First-principles data

| formula | system | theory | remark | result |
|---|---|---|---|---|
| InGaZnO4 (amorphous, quench rate = 270 K/ps) | Zn atom (bonded to 5 O at 1.95 to 2.31 Å), non-defective cell, melt-quench realization 7 | r2SCAN | such values missed their lab check; a learned potential made the glass | ⁶⁷Zn C_Q -13.6 MHz; electric field gradient asymmetry parameter 0.51 |
| amorphous In-Zn oxide (In:Zn = 1:1) | Zn atom (bonded to 4 O at 1.92 to 2.09 Å), defect-free, quenched sample 4 | r²SCAN with semicore states | such values missed their lab check; a learned potential made the glass | ⁶⁷Zn C_Q -23.7 MHz |
| non-crystalline In–Ga–Zn oxide with [In]:[Ga]:[Zn] = 5:1:6 | Zn atom (bonded to 4 O; to 5 O without the defect; 2.93 Å from the defect) at an O vacancy (charge 0; the missing O was bonded to 1 In and 3 Zn; nearest metals In at 1.5 Å, Zn at 1.5 Å, Zn at 2.4 Å, Zn at 2.9 Å and In at 3.5 Å) | HSE06 on r²SCAN geometries | such values missed their lab check; a learned potential made the glass; it may ionize in a larger cell | ⁶⁷Zn C_Q -33.5 MHz |
| non-crystalline In–Ga–Zn oxide with [In]:[Ga]:[Zn] = 1:1:2 | Zn atom (bonded to 4 O; 2.46 Å from the defect) at an O vacancy holding one H (charge +1; as H on metal; the missing O was bonded to 2 In and 2 Zn; nearest metals Zn at 1.8 Å, In at 2.1 Å, In at 2.3 Å, Zn at 2.5 Å and In at 3.1 Å) | LAK on r²SCAN geometries | such values missed their lab check; a learned potential made the glass | ⁶⁷Zn C_Q 28.4 MHz |
| amorphous InZnO_x (In/Zn = 1/5) | Zn atom (bonded to 4 O at 1.92 to 2.02 Å), non-defective cell, melt-quench realization 1 | r2SCAN | such values missed their lab check; a learned potential made the glass | ⁶⁷Zn C_Q -17.4 MHz; electric field gradient asymmetry parameter 0.28 |
| amorphous InZnO_x (In/Zn = 1/2) | Zn atom (bonded to 5 O; 2.98 Å from the defect) at interstitial H (charge +1; as a hydroxyl; nearest metals Zn at 2.5 Å, Zn at 2.6 Å, In at 2.6 Å, In at 2.6 Å and Zn at 2.8 Å) | LAK on r²SCAN geometries | such values missed their lab check; a learned potential made the glass | ⁶⁷Zn C_Q -16.3 MHz |
| non-crystalline In–Ga–Zn oxide with [In]:[Ga]:[Zn] = 2:1:2 | Zn atom (bonded to 5 O at 1.95 to 2.46 Å), non-defective cell, melt-quench realization 4 | HSE06 on r²SCAN geometries | such values missed their lab check; a learned potential made the glass | ⁶⁷Zn C_Q -22.2 MHz |
| non-crystalline In–Ga–Zn oxide with [In]:[Ga]:[Zn] = 1:1:4 | Zn atom (bonded to 4 O; to 3 O without the defect; 3.88 Å from the defect) at an O vacancy holding one H (charge +1; as H on metal; the missing O was bonded to 4 Zn; nearest metals Zn at 2.0 Å, Zn at 2.0 Å, Zn at 2.0 Å, Zn at 3.0 Å and Zn at 3.4 Å) | HSE06 on r²SCAN geometries | such values missed their lab check; a learned potential made the glass | ⁶⁷Zn C_Q 34.9 MHz |
| amorphous Ga-Zn oxide (Ga:Zn = 1:5) | Zn atom (bonded to 3 O; to 4 O without the defect; 2.79 Å from the defect) at an O vacancy holding two H (charge 0; as two H on metals; the missing O was bonded to 4 Zn; nearest metals Zn at 1.7 Å, Zn at 1.8 Å, Zn at 2.8 Å, Zn at 2.9 Å and Zn at 3.7 Å) | r2SCAN | such values missed their lab check; a learned potential made the glass | ⁶⁷Zn C_Q 56.4 MHz; electric field gradient asymmetry parameter 0.16 |
| non-crystalline In–Ga–Zn oxide with [In]:[Ga]:[Zn] = 3:2:1 | Zn atom (bonded to 5 O at 1.89 to 2.42 Å), non-defective cell, melt-quench realization 1 | r2SCAN | such values missed their lab check; a learned potential made the glass | ⁶⁷Zn C_Q -24.6 MHz; electric field gradient asymmetry parameter 0.71 |
| amorphous InZnO_x (In/Zn = 1/3) | Zn atom (bonded to 5 O; 3.01 Å from the defect) at interstitial H (charge -1; as H on metal; nearest metals Zn at 1.7 Å, Zn at 1.8 Å, Zn at 2.5 Å, Zn at 2.6 Å and Zn at 3.0 Å) | LAK on r²SCAN geometries | such values missed their lab check; a learned potential made the glass; usually not the lowest form at this charge; includes a lasting rearrangement of the glass | ⁶⁷Zn C_Q 21.8 MHz |
| non-crystalline In–Ga–Zn oxide with [In]:[Ga]:[Zn] = 2:1:3 | Zn atom (bonded to 5 O at 1.99 to 2.49 Å), non-defective cell, melt-quench realization 1 | r2SCAN | such values missed their lab check; a learned potential made the glass | ⁶⁷Zn C_Q -20.2 MHz; electric field gradient asymmetry parameter 0.10 |
| non-crystalline In–Ga–Zn oxide with [In]:[Ga]:[Zn] = 5:1:3 | Zn atom (bonded to 4 O at 1.95 to 2.00 Å), non-defective cell, melt-quench realization 1 | r2SCAN | such values missed their lab check; a learned potential made the glass | ⁶⁷Zn C_Q 16.4 MHz; electric field gradient asymmetry parameter 0.38 |
| non-crystalline In–Ga–Zn oxide with [In]:[Ga]:[Zn] = 3:1:1 | Zn atom (bonded to 4 O at 1.91 to 2.07 Å), non-defective cell, melt-quench realization 1 | r²SCAN with semicore states | such values missed their lab check; a learned potential made the glass; the sign means little, as η is near 1 | ⁶⁷Zn C_Q -24.8 MHz |
| non-crystalline In–Ga–Zn oxide with [In]:[Ga]:[Zn] = 1:2:1 | Zn atom (bonded to 4 O at 1.92 to 2.17 Å), non-defective cell, melt-quench realization 3 | r²SCAN with semicore states | such values missed their lab check; a learned potential made the glass | ⁶⁷Zn C_Q 28.5 MHz |